Relaxed structures from a DFT study of NH2NH adsorbed on Ru(10-15) precovered with 5.9 C2H5 per nm²

They can include metastable forms and reference structures, such as a clean host or a free molecule. Learned potentials proposed many of the starting structures, and made any amorphous part.

A slab (C16H43N2Ru80), relaxed in rev-vdW-DF2 with the first 40 atoms held:
141
Lattice="12.5651 0 0 -1.1695 10.7792 0 0 0 25" pbc="T T F"
Ru 6.883 0.747 6
Ru 6.591 3.442 6
Ru 6.299 6.136 6
Ru 6.006 8.831 6
Ru 0.308 0.034 6.134
Ru 0.016 2.728 6.134
Ru -0.276 5.423 6.134
Ru -0.569 8.118 6.134
Ru 4.544 1.856 6.803
Ru 4.252 4.551 6.803
Ru 3.96 7.246 6.803
Ru 3.667 9.941 6.803
Ru 10.535 1.143 6.937
Ru 10.242 3.838 6.937
Ru 9.95 6.533 6.937
Ru 9.657 9.227 6.937
Ru 2.498 0.271 7.607
Ru 2.205 2.966 7.607
Ru 1.913 5.661 7.607
Ru 1.621 8.355 7.607
Ru 8.196 2.252 7.741
Ru 7.903 4.947 7.741
Ru 7.611 7.642 7.741
Ru 7.318 10.337 7.741
Ru 0.159 1.381 8.411
Ru -0.134 4.075 8.411
Ru -0.426 6.77 8.411
Ru -0.718 9.465 8.411
Ru 6.149 0.667 8.544
Ru 5.857 3.362 8.544
Ru 5.564 6.057 8.544
Ru 5.272 8.752 8.544
Ru 10.385 2.49 9.214
Ru 10.092 5.185 9.214
Ru 9.8 7.88 9.214
Ru 9.508 10.574 9.214
Ru 3.81 1.777 9.348
Ru 3.518 4.471 9.348
Ru 3.225 7.166 9.348
Ru 2.933 9.861 9.348
Ru 8.368 0.901 10.02
Ru 8.04 3.579 10.016
Ru 7.75 6.29 10.001
Ru 7.455 8.993 10.015
Ru 1.776 0.197 10.118
Ru 1.483 2.897 10.127
Ru 1.182 5.59 10.137
Ru 0.882 8.277 10.124
Ru 5.989 2.012 10.768
Ru 5.698 4.696 10.795
Ru 5.398 7.413 10.796
Ru 5.112 10.083 10.783
Ru 11.98 1.299 10.922
Ru 11.688 4.032 10.915
Ru 11.386 6.691 10.944
Ru 11.079 9.384 10.93
Ru 3.936 0.426 11.647
Ru 3.645 3.13 11.623
Ru 3.025 8.506 11.593
Ru 9.647 2.409 11.712
Ru 9.335 5.074 11.707
Ru 3.356 5.84 11.653
Ru 9.031 7.772 11.657
Ru 8.71 10.454 11.814
Ru 1.565 1.586 12.32
Ru 1.303 4.265 12.327
Ru 0.998 6.915 12.327
Ru 0.694 9.602 12.321
Ru 7.552 0.831 12.46
Ru 7.298 3.576 12.491
Ru 6.967 6.215 12.451
Ru 6.646 8.844 12.473
Ru 11.839 2.723 13.06
Ru 11.09 10.76 13.082
Ru 11.182 8 13.161
Ru 5.24 1.935 13.293
Ru 4.955 4.669 13.324
Ru 4.474 10.082 13.281
Ru 11.75 5.337 13.36
Ru 4.676 7.326 13.397
H 9.414 4.965 13.829
N 9.292 10.228 13.878
C 8.319 4.719 14.033
H 8.586 8.335 14.214
H 7.859 0.956 14.287
H 1.93 1.133 14.332
H 7.905 5.741 14.294
H 1.067 10.18 14.272
C 1.385 0.143 14.404
N 9.469 8.874 14.367
H 1.647 8.085 14.481
H 9.939 0.018 14.554
C 6.795 0.565 14.624
H 3.156 2.395 14.553
H 3.645 4.018 14.696
C 4.07 2.962 14.794
H 3.41 9.668 14.787
H 6.309 1.573 14.892
H 11.756 2.704 14.894
H 5.858 5.128 14.944
H -0.615 7.924 14.854
C 3.721 8.551 14.91
C 11.909 3.874 15.012
C 11.755 6.779 15.02
C 5.372 6.163 15.14
H 8.902 2.957 15.161
C 8.308 3.872 15.315
H 6.298 6.744 15.309
C 2.388 7.9 15.28
H 1.497 3.801 15.36
H 0.192 6.564 15.419
H 2.471 6.811 15.389
H 9.699 8.9 15.372
H 7.29 3.564 15.59
H 10.986 4.083 15.578
H 9.681 6.575 15.745
H 4.395 8.579 15.777
H 6.506 9.769 15.846
C 0.934 0.022 15.869
C 0.569 3.967 15.925
C 5.971 10.723 15.986
H 0.162 0.769 16.108
C 10.711 6.65 16.131
H -0.656 9.803 16.07
C 4.481 2.696 16.242
H 8.735 4.421 16.175
H 1.979 8.307 16.227
H 4.573 1.612 16.417
H 0.643 4.955 16.406
H 3.69 5.449 16.378
H 5.441 3.16 16.517
C 4.631 6.009 16.47
H 1.778 0.17 16.569
H 7.772 0.616 16.595
H 5.06 10.511 16.564
H 0.532 3.217 16.738
H 10.893 5.751 16.738
H 10.748 7.504 16.835
H 4.391 6.984 16.917
H 3.722 3.073 16.952
H 5.26 5.471 17.201

A slab (C16H43N2Ru80), relaxed in rev-vdW-DF2 with the first 40 atoms held:
141
Lattice="12.5651 0 0 -1.1695 10.7792 0 0 0 25" pbc="T T F"
Ru 6.883 0.747 6
Ru 6.591 3.442 6
Ru 6.299 6.136 6
Ru 6.006 8.831 6
Ru 0.308 0.034 6.134
Ru 0.016 2.728 6.134
Ru -0.276 5.423 6.134
Ru -0.569 8.118 6.134
Ru 4.544 1.856 6.803
Ru 4.252 4.551 6.803
Ru 3.96 7.246 6.803
Ru 3.667 9.941 6.803
Ru 10.535 1.143 6.937
Ru 10.242 3.838 6.937
Ru 9.95 6.533 6.937
Ru 9.657 9.227 6.937
Ru 2.498 0.271 7.607
Ru 2.205 2.966 7.607
Ru 1.913 5.661 7.607
Ru 1.621 8.355 7.607
Ru 8.196 2.252 7.741
Ru 7.903 4.947 7.741
Ru 7.611 7.642 7.741
Ru 7.318 10.337 7.741
Ru 0.159 1.381 8.411
Ru -0.134 4.075 8.411
Ru -0.426 6.77 8.411
Ru -0.718 9.465 8.411
Ru 6.149 0.667 8.544
Ru 5.857 3.362 8.544
Ru 5.564 6.057 8.544
Ru 5.272 8.752 8.544
Ru 10.385 2.49 9.214
Ru 10.092 5.185 9.214
Ru 9.8 7.88 9.214
Ru 9.508 10.574 9.214
Ru 3.81 1.777 9.348
Ru 3.518 4.471 9.348
Ru 3.225 7.166 9.348
Ru 2.933 9.861 9.348
Ru 8.373 0.899 10.023
Ru 8.039 3.578 10.02
Ru 7.748 6.291 10.004
Ru 7.457 8.996 10.02
Ru 1.769 0.196 10.126
Ru 1.477 2.893 10.12
Ru 1.184 5.591 10.128
Ru 0.875 8.28 10.118
Ru 5.99 2.009 10.765
Ru 5.698 4.696 10.795
Ru 5.398 7.415 10.796
Ru 5.115 10.085 10.784
Ru 11.99 1.299 10.928
Ru 11.687 4.033 10.919
Ru 11.385 6.687 10.95
Ru 11.084 9.381 10.93
Ru 3.643 3.131 11.613
Ru 3.359 5.842 11.644
Ru 3.021 8.503 11.594
Ru 3.919 0.421 11.66
Ru 9.65 2.41 11.71
Ru 9.333 5.073 11.708
Ru 9.039 7.773 11.652
Ru 8.729 10.455 11.832
Ru 1.586 1.588 12.316
Ru 1.306 4.263 12.321
Ru 1 6.921 12.32
Ru 0.705 9.612 12.309
Ru 7.556 0.829 12.458
Ru 7.285 3.576 12.495
Ru 6.958 6.211 12.46
Ru 6.641 8.846 12.476
Ru 11.874 2.722 13.055
Ru 11.091 10.777 13.118
Ru 11.206 8.008 13.157
Ru 5.235 1.937 13.289
Ru 4.942 4.66 13.32
Ru 4.471 10.086 13.284
Ru 11.759 5.346 13.362
Ru 4.665 7.333 13.399
H 9.383 4.973 13.843
N 9.28 10.2 13.878
C 8.289 4.729 14.042
H 8.591 8.297 14.185
H 7.856 0.974 14.284
H 7.87 5.755 14.297
N 9.471 8.838 14.342
H 3.058 2.304 14.486
H 1.617 8.301 14.503
C 6.795 0.576 14.622
H 3.569 3.933 14.645
H 8.77 10.748 14.582
C 3.971 2.873 14.754
H 3.453 9.712 14.816
H 6.302 1.58 14.896
H 11.711 2.722 14.89
H -0.609 7.937 14.867
C 3.724 8.58 14.911
C 0.723 0.251 15.034
H 1.268 1.212 15.011
C 11.881 3.883 15.013
H 5.794 5.098 14.961
C 11.766 6.791 15.025
C 5.286 6.128 15.143
H 0.334 10.253 15.11
H 8.854 2.971 15.186
C 8.267 3.892 15.331
H 2.365 6.889 15.269
C 2.358 7.988 15.261
H 9.701 8.853 15.347
H 1.462 3.827 15.405
H 0.203 6.572 15.421
H 6.201 6.711 15.363
H 7.245 3.593 15.606
H 10.946 4.104 15.556
H 9.692 6.574 15.746
H 4.397 8.568 15.78
H 6.518 9.78 15.837
C 0.52 3.969 15.954
C 5.981 10.732 15.981
C 10.721 6.652 16.134
H 11.572 0.936 16.234
C 4.356 2.598 16.207
H 8.696 4.444 16.188
C 12.405 0.215 16.282
H 3.526 5.423 16.271
H 2.003 8.335 16.252
H 4.447 1.514 16.376
C 4.475 5.954 16.429
H 5.309 3.064 16.499
H 0.571 4.946 16.459
H 10.797 9.996 16.46
H 7.784 0.626 16.587
H 5.074 10.517 16.565
H 0.474 3.2 16.747
H 10.905 5.75 16.736
H 10.756 7.502 16.842
H 3.583 2.97 16.905
H 4.237 6.922 16.89
H 0.421 0.451 17.193
H 5.052 5.38 17.175

A slab (C16H43N2Ru80), relaxed in rev-vdW-DF2 with the first 40 atoms held:
141
Lattice="12.5651 0 0 -1.1695 10.7792 0 0 0 25" pbc="T T F"
Ru 6.883 0.747 6
Ru 6.591 3.442 6
Ru 6.299 6.136 6
Ru 6.006 8.831 6
Ru 0.308 0.034 6.134
Ru 0.016 2.728 6.134
Ru -0.276 5.423 6.134
Ru -0.569 8.118 6.134
Ru 4.544 1.856 6.803
Ru 4.252 4.551 6.803
Ru 3.96 7.246 6.803
Ru 3.667 9.941 6.803
Ru 10.535 1.143 6.937
Ru 10.242 3.838 6.937
Ru 9.95 6.533 6.937
Ru 9.657 9.227 6.937
Ru 2.498 0.271 7.607
Ru 2.205 2.966 7.607
Ru 1.913 5.661 7.607
Ru 1.621 8.355 7.607
Ru 8.196 2.252 7.741
Ru 7.903 4.947 7.741
Ru 7.611 7.642 7.741
Ru 7.318 10.337 7.741
Ru 0.159 1.381 8.411
Ru -0.134 4.075 8.411
Ru -0.426 6.77 8.411
Ru -0.718 9.465 8.411
Ru 6.149 0.667 8.544
Ru 5.857 3.362 8.544
Ru 5.564 6.057 8.544
Ru 5.272 8.752 8.544
Ru 10.385 2.49 9.214
Ru 10.092 5.185 9.214
Ru 9.8 7.88 9.214
Ru 9.508 10.574 9.214
Ru 3.81 1.777 9.348
Ru 3.518 4.471 9.348
Ru 3.225 7.166 9.348
Ru 2.933 9.861 9.348
Ru 8.372 0.9 10.022
Ru 8.04 3.578 10.02
Ru 7.749 6.291 10.002
Ru 7.455 8.996 10.015
Ru 1.769 0.195 10.127
Ru 1.474 2.89 10.12
Ru 1.186 5.59 10.127
Ru 0.872 8.28 10.12
Ru 5.991 2.011 10.766
Ru 5.699 4.697 10.796
Ru 5.398 7.416 10.796
Ru 5.114 10.086 10.781
Ru 11.995 1.3 10.929
Ru 11.688 4.029 10.924
Ru 11.388 6.685 10.947
Ru 11.088 9.384 10.927
Ru 3.641 3.133 11.613
Ru 3.362 5.843 11.644
Ru 9.04 7.773 11.645
Ru 3.016 8.506 11.595
Ru 3.92 0.421 11.658
Ru 9.654 2.411 11.707
Ru 9.335 5.073 11.707
Ru 8.729 10.454 11.821
Ru 1.593 1.568 12.323
Ru 1.308 4.264 12.322
Ru 1.003 6.915 12.319
Ru 0.694 9.632 12.322
Ru 7.555 0.831 12.455
Ru 7.294 3.579 12.492
Ru 6.965 6.217 12.456
Ru 6.642 8.849 12.47
Ru 11.899 2.714 13.063
Ru 11.213 8.003 13.145
Ru 11.078 10.768 13.153
Ru 5.239 1.937 13.283
Ru 4.945 4.67 13.325
Ru 4.473 10.088 13.281
Ru 11.761 5.338 13.364
Ru 4.668 7.335 13.396
H 9.399 4.973 13.832
N 9.241 10.168 13.849
C 8.304 4.73 14.035
H 8.576 8.259 14.179
H 7.859 0.969 14.283
H 7.886 5.754 14.292
N 9.451 8.809 14.322
H 3.162 2.356 14.458
H 1.615 8.313 14.52
C 6.797 0.575 14.62
H 3.571 4.002 14.632
H 8.752 10.716 14.569
C 4.039 2.967 14.745
H -0.585 7.928 14.842
H 3.448 9.716 14.81
H 6.307 1.582 14.887
H 11.788 2.736 14.902
C 3.727 8.587 14.906
C 11.9 3.901 15.025
H 5.812 5.125 14.961
C 11.776 6.787 15.014
C 5.316 6.159 15.144
H 8.874 2.97 15.174
H 2.378 6.882 15.237
H 1.209 10.713 15.216
C 0.198 0.058 15.264
C 8.288 3.891 15.322
H 6.237 6.739 15.345
C 2.368 7.981 15.258
H 9.69 8.837 15.324
H 1.479 3.93 15.438
H 0.212 6.571 15.414
H 1.741 1.562 15.49
H 7.267 3.593 15.601
H 10.955 4.09 15.56
H 11.421 9.805 15.622
C 1.578 0.501 15.72
H 11.987 0.689 15.74
H 9.702 6.57 15.734
H 4.402 8.582 15.774
H 6.511 9.783 15.847
C 0.526 4.029 15.979
C 5.975 10.737 15.984
C 10.729 6.666 16.122
C 4.422 2.704 16.2
H 8.721 4.442 16.178
H 3.569 5.474 16.305
H 2.025 8.3 16.262
H 4.516 1.62 16.376
C 4.523 6.004 16.443
H 5.372 3.175 16.494
H 0.533 5.003 16.491
H 7.778 0.633 16.589
H 5.065 10.528 16.565
H 10.918 5.779 16.746
H 1.712 0.376 16.813
H 0.502 3.254 16.766
H 10.754 7.533 16.809
H 3.646 3.073 16.894
H 4.293 6.978 16.895
H 5.107 5.439 17.189

A slab (C16H43N2Ru80), relaxed in rev-vdW-DF2 with the first 40 atoms held:
141
Lattice="12.5651 0 0 -1.1695 10.7792 0 0 0 25" pbc="T T F"
Ru 6.883 0.747 6
Ru 6.591 3.442 6
Ru 6.299 6.136 6
Ru 6.006 8.831 6
Ru 0.308 0.034 6.134
Ru 0.016 2.728 6.134
Ru -0.276 5.423 6.134
Ru -0.569 8.118 6.134
Ru 4.544 1.856 6.803
Ru 4.252 4.551 6.803
Ru 3.96 7.246 6.803
Ru 3.667 9.941 6.803
Ru 10.535 1.143 6.937
Ru 10.242 3.838 6.937
Ru 9.95 6.533 6.937
Ru 9.657 9.227 6.937
Ru 2.498 0.271 7.607
Ru 2.205 2.966 7.607
Ru 1.913 5.661 7.607
Ru 1.621 8.355 7.607
Ru 8.196 2.252 7.741
Ru 7.903 4.947 7.741
Ru 7.611 7.642 7.741
Ru 7.318 10.337 7.741
Ru 0.159 1.381 8.411
Ru -0.134 4.075 8.411
Ru -0.426 6.77 8.411
Ru -0.718 9.465 8.411
Ru 6.149 0.667 8.544
Ru 5.857 3.362 8.544
Ru 5.564 6.057 8.544
Ru 5.272 8.752 8.544
Ru 10.385 2.49 9.214
Ru 10.092 5.185 9.214
Ru 9.8 7.88 9.214
Ru 9.508 10.574 9.214
Ru 3.81 1.777 9.348
Ru 3.518 4.471 9.348
Ru 3.225 7.166 9.348
Ru 2.933 9.861 9.348
Ru 8.337 0.894 10.009
Ru 8.04 3.588 10.008
Ru 7.773 6.304 10.025
Ru 7.482 8.97 10.044
Ru 1.77 0.202 10.109
Ru 1.467 2.889 10.121
Ru 1.182 5.581 10.116
Ru 0.894 8.276 10.115
Ru 5.984 2.017 10.789
Ru 5.7 4.688 10.789
Ru 5.41 7.411 10.774
Ru 5.124 10.093 10.804
Ru 11.965 1.311 10.907
Ru 11.394 6.677 10.934
Ru 11.105 9.406 10.943
Ru 11.669 4.011 10.95
Ru 3.61 3.106 11.583
Ru 3.34 5.809 11.644
Ru 3.056 8.513 11.613
Ru 3.946 0.466 11.652
Ru 9.637 2.39 11.707
Ru 9.332 5.054 11.675
Ru 8.762 10.501 11.713
Ru 9.034 7.749 11.862
Ru 1.548 1.52 12.321
Ru 1.262 4.211 12.328
Ru 1.02 6.942 12.301
Ru 0.768 9.66 12.291
Ru 7.564 0.827 12.445
Ru 7.263 3.463 12.47
Ru 6.945 6.163 12.462
Ru 6.65 8.921 12.546
Ru 11.898 2.587 13.135
Ru 11.393 8.087 13.084
Ru 11.633 5.381 13.171
Ru 11.094 10.684 13.157
Ru 5.029 4.661 13.27
Ru 4.612 7.303 13.295
Ru 4.355 10.067 13.311
Ru 5.245 1.951 13.385
N 9.639 7.398 13.869
H 9.101 5.449 14.28
H 7.187 6.24 14.321
N 9.924 6.068 14.4
H 2.136 2.756 14.504
H 2.439 7.735 14.486
H 8.88 10.251 14.525
H 9.204 7.966 14.608
H 1.355 5.083 14.71
C 6.135 5.869 14.663
C 7.076 9.058 14.675
H 3.007 9.34 14.666
H 3.931 4.293 14.751
C 3.37 8.265 14.767
H 8.624 0.43 14.856
C 4.244 3.176 14.884
H 5.64 6.867 14.925
H -0.773 8.491 14.935
H 5.254 10.612 14.92
H 9.205 2.874 14.961
C 0.296 5.277 14.983
H 7.563 8.109 14.957
C 11.513 9.607 14.981
C 5.905 0.835 15.132
C 11.277 2.173 15.114
C 7.932 10.241 15.089
H 11.118 1.088 15.219
H 2.983 1.446 15.335
H 6.808 1.446 15.318
C 2.91 2.536 15.263
H 6.147 9.048 15.266
H 1.029 10.168 15.287
H -0.066 4.346 15.443
H 10.158 6.147 15.401
H 10.566 9.601 15.554
H 12.187 2.406 15.703
C 10.058 2.915 15.663
H 0.769 7.306 15.685
H 4.914 3.206 15.753
C 0.071 10.204 15.827
H 10.287 3.975 15.853
H 7.019 4.303 15.902
C 6.473 5.252 16.029
C 0.284 6.385 16.037
H 1.032 0.478 16.064
H 2.542 2.917 16.236
C 3.733 7.977 16.223
H 8.169 10.245 16.174
H 4.226 0.055 16.333
C 5.153 0.633 16.448
H 11.834 6.662 16.374
H 3.782 6.889 16.395
H 4.701 8.407 16.526
H 9.724 2.479 16.624
H 5.559 5.046 16.604
H 7.096 5.933 16.637
H 0.196 9.663 16.785
H 4.888 1.59 16.919
H 0.824 6.058 16.945
H 2.97 8.379 16.913
H 5.79 0.09 17.168

A slab (C16H43N2Ru80), relaxed in rev-vdW-DF2 with the first 40 atoms held:
141
Lattice="12.5651 0 0 -1.1695 10.7792 0 0 0 25" pbc="T T F"
Ru 6.883 0.747 6
Ru 6.591 3.442 6
Ru 6.299 6.136 6
Ru 6.006 8.831 6
Ru 0.308 0.034 6.134
Ru 0.016 2.728 6.134
Ru -0.276 5.423 6.134
Ru -0.569 8.118 6.134
Ru 4.544 1.856 6.803
Ru 4.252 4.551 6.803
Ru 3.96 7.246 6.803
Ru 3.667 9.941 6.803
Ru 10.535 1.143 6.937
Ru 10.242 3.838 6.937
Ru 9.95 6.533 6.937
Ru 9.657 9.227 6.937
Ru 2.498 0.271 7.607
Ru 2.205 2.966 7.607
Ru 1.913 5.661 7.607
Ru 1.621 8.355 7.607
Ru 8.196 2.252 7.741
Ru 7.903 4.947 7.741
Ru 7.611 7.642 7.741
Ru 7.318 10.337 7.741
Ru 0.159 1.381 8.411
Ru -0.134 4.075 8.411
Ru -0.426 6.77 8.411
Ru -0.718 9.465 8.411
Ru 6.149 0.667 8.544
Ru 5.857 3.362 8.544
Ru 5.564 6.057 8.544
Ru 5.272 8.752 8.544
Ru 10.385 2.49 9.214
Ru 10.092 5.185 9.214
Ru 9.8 7.88 9.214
Ru 9.508 10.574 9.214
Ru 3.81 1.777 9.348
Ru 3.518 4.471 9.348
Ru 3.225 7.166 9.348
Ru 2.933 9.861 9.348
Ru 8.33 0.904 10.013
Ru 8.063 3.603 10.002
Ru 7.764 6.301 10.024
Ru 7.468 8.992 10.039
Ru 1.759 0.19 10.117
Ru 1.484 2.886 10.107
Ru 1.177 5.585 10.107
Ru 0.89 8.28 10.121
Ru 6.001 2.012 10.787
Ru 5.7 4.718 10.774
Ru 5.394 7.398 10.806
Ru 5.121 10.111 10.791
Ru 11.972 1.294 10.934
Ru 11.69 3.986 10.95
Ru 11.387 6.694 10.942
Ru 11.09 9.379 10.924
Ru 3.91 0.421 11.607
Ru 3.652 3.114 11.642
Ru 3.312 5.812 11.602
Ru 3.047 8.495 11.638
Ru 9.643 2.408 11.691
Ru 9.335 5.097 11.707
Ru 8.787 10.532 11.683
Ru 9.027 7.798 11.805
Ru 1.59 1.546 12.313
Ru 1.302 4.232 12.298
Ru 1.015 6.894 12.308
Ru 0.695 9.653 12.321
Ru 7.585 0.803 12.515
Ru 7.286 3.535 12.474
Ru 6.951 6.182 12.451
Ru 6.607 8.907 12.482
Ru 11.612 5.31 13.094
Ru 11.327 8.015 13.14
Ru 12.215 0.034 13.168
Ru 11.942 2.734 13.156
Ru 4.343 10.053 13.228
Ru 5.267 1.979 13.341
Ru 4.948 4.586 13.308
Ru 4.734 7.339 13.309
H 8.554 7.949 13.647
H 9.311 1.666 14.343
C 9.546 7.995 14.278
H 8.277 10.718 14.259
C 8.698 0.748 14.391
N 7.325 3.63 14.641
H 1.936 5.105 14.639
H 1.832 7.586 14.635
H 6.737 8.72 14.725
H 9.484 9.033 14.654
H 2.689 1.155 14.808
N 5.899 3.4 14.765
H 10.69 4.827 14.777
H 3.709 6.752 14.842
C 11.212 3.816 14.905
C 4.031 5.652 14.921
H 1.375 9.271 14.864
H 3.457 10.242 14.904
C 4.8 0.607 14.98
H 7.589 4.546 15.031
H 9.03 6.018 15.002
C 5.994 7.915 14.975
H 7.876 2.882 15.083
H 10.322 3.172 15.05
H 6.614 7.012 15.124
C -0.292 7.867 15.081
C 0.1 0.482 15.2
C 1.171 8.245 15.226
H 0.583 1.472 15.275
C 2.75 4.957 15.373
H -0.432 6.822 15.413
C 9.298 7.006 15.414
H -0.268 10.531 15.394
H 2.876 3.872 15.487
C 3.485 1.114 15.568
H 5.597 0.702 15.728
H 4.771 5.647 15.739
H -0.917 8.494 15.738
C 8.069 0.589 15.772
H 5.609 3.382 15.756
H 6.316 10.447 15.853
H 7.382 1.407 16.049
H 3.605 2.126 15.984
H 0.223 4.716 16.112
H 10.183 6.875 16.053
H 8.474 7.341 16.067
H 10.825 1.165 16.152
C 12.044 3.913 16.183
H 4.679 9.162 16.235
H 9.866 10.186 16.218
C 11.573 0.368 16.255
H 2.406 5.362 16.345
H 1.515 8.194 16.281
C 5.331 8.282 16.308
H 3.131 0.467 16.392
H 0.023 2.983 16.4
H 8.843 0.552 16.558
H 4.709 7.459 16.687
H 11.405 4.129 17.059
H 6.092 8.494 17.082
H 12.004 0.451 17.271

A slab (C16H40Ru80), relaxed in rev-vdW-DF2 with the first 40 atoms held:
136
Lattice="12.5651 0 0 -1.1695 10.7792 0 0 0 25" pbc="T T F"
Ru 6.883 0.747 6
Ru 6.591 3.442 6
Ru 6.299 6.136 6
Ru 6.006 8.831 6
Ru 0.308 0.034 6.134
Ru 0.016 2.728 6.134
Ru -0.276 5.423 6.134
Ru -0.569 8.118 6.134
Ru 4.544 1.856 6.803
Ru 4.252 4.551 6.803
Ru 3.96 7.246 6.803
Ru 3.667 9.941 6.803
Ru 10.535 1.143 6.937
Ru 10.242 3.838 6.937
Ru 9.95 6.533 6.937
Ru 9.657 9.227 6.937
Ru 2.498 0.271 7.607
Ru 2.205 2.966 7.607
Ru 1.913 5.661 7.607
Ru 1.621 8.355 7.607
Ru 8.196 2.252 7.741
Ru 7.903 4.947 7.741
Ru 7.611 7.642 7.741
Ru 7.318 10.337 7.741
Ru 0.159 1.381 8.411
Ru -0.134 4.075 8.411
Ru -0.426 6.77 8.411
Ru -0.718 9.465 8.411
Ru 6.149 0.667 8.544
Ru 5.857 3.362 8.544
Ru 5.564 6.057 8.544
Ru 5.272 8.752 8.544
Ru 10.385 2.49 9.214
Ru 10.092 5.185 9.214
Ru 9.8 7.88 9.214
Ru 9.508 10.574 9.214
Ru 3.81 1.777 9.348
Ru 3.518 4.471 9.348
Ru 3.225 7.166 9.348
Ru 2.933 9.861 9.348
Ru 8.356 0.911 10
Ru 8.037 3.583 10.014
Ru 7.761 6.301 10.008
Ru 7.462 8.982 10.004
Ru 1.779 0.195 10.121
Ru 1.482 2.89 10.129
Ru 1.188 5.582 10.127
Ru 0.886 8.275 10.123
Ru 5.985 2.01 10.767
Ru 5.7 4.695 10.797
Ru 5.401 7.413 10.805
Ru 5.12 10.081 10.79
Ru 11.967 1.293 10.92
Ru 11.689 4.028 10.92
Ru 11.4 6.665 10.912
Ru 11.08 9.395 10.911
Ru 3.643 3.119 11.626
Ru 3.031 8.509 11.592
Ru 3.942 0.425 11.651
Ru 9.647 2.406 11.709
Ru 9.332 5.077 11.717
Ru 3.358 5.843 11.659
Ru 9.041 7.806 11.717
Ru 8.72 10.474 11.733
Ru 1.54 1.553 12.333
Ru 1.307 4.258 12.324
Ru 1.015 6.896 12.315
Ru 0.668 9.607 12.324
Ru 7.58 0.812 12.455
Ru 7.299 3.574 12.483
Ru 6.972 6.208 12.451
Ru 6.701 8.872 12.465
Ru 11.836 2.715 13.066
Ru 11.258 7.97 13.058
Ru 11.013 10.736 13.066
Ru 5.264 1.927 13.294
Ru 4.956 4.67 13.324
Ru 11.74 5.359 13.333
Ru 4.488 10.079 13.279
Ru 4.677 7.317 13.392
H 9.428 4.973 13.807
C 8.328 4.721 14.003
H 7.911 0.888 14.282
H 7.919 5.742 14.276
H 0.965 10.172 14.344
C 1.295 0.149 14.412
H 1.858 1.131 14.354
H 1.633 8.083 14.485
C 6.829 0.549 14.615
H 3.196 2.356 14.552
H 3.645 3.994 14.69
C 4.095 2.949 14.792
H -0.782 8.027 14.839
H 3.406 9.666 14.769
H 6.366 1.573 14.871
H 11.757 2.76 14.913
H 5.871 5.126 14.936
C 3.718 8.55 14.897
C 11.933 3.925 15.001
C 11.565 6.881 14.981
H 8.932 2.957 15.122
C 5.392 6.165 15.129
H 1.525 3.805 15.318
C 8.321 3.86 15.276
H 6.322 6.742 15.29
C 2.383 7.901 15.276
H 2.463 6.812 15.388
H 9.423 7.014 15.429
H 7.305 3.532 15.538
H -0.06 6.641 15.5
H 11.026 4.165 15.581
C 0.722 0.066 15.838
H 4.392 8.583 15.764
H 6.535 9.765 15.849
C 0.612 4.036 15.886
C 10.377 6.814 15.941
H -0.042 0.84 16.006
H -0.922 9.87 16.021
C 5.986 10.71 15.983
H 8.724 4.412 16.145
C 4.517 2.698 16.239
H 1.986 8.312 16.225
H 0.725 5.05 16.298
H 4.631 1.617 16.42
H 3.712 5.462 16.376
H 10.31 5.828 16.424
H 5.468 3.182 16.508
C 4.656 6.02 16.462
H 5.067 10.498 16.549
H 1.513 0.204 16.597
H 7.779 0.607 16.593
H 0.565 3.342 16.746
H 10.478 7.56 16.75
H 3.754 3.065 16.948
H 4.42 6.997 16.905
H 5.286 5.485 17.194
